Calculated properties

1. NbPtGe (P21/m), neutral Pt vacancy (next to 4 Ge), 36-atom cell, from the pure elements: DFT (PBEsol) defect formation energy 1.16 eV